Computed values

Task: estimate the r²SCAN+rVV10 result for a surface F atom (bonded to Al, and to Zn of the adsorbate; 0.1 Å below the adsorbate-free surface's top heavy atom) beside intact adsorbed ZnEt2 on F-covered AlN(0001) (3 F per 4 topmost Al) (adsorbate coverage of 1.00 per nm²) (remark: the slab has an unscreened polarization field; at best metastable, as a reacted form is lower; a bond of the surface opens).
Answer: d(F–Al) 1.72 Å and surface–adsorbate F–Zn bond length 2.08 Å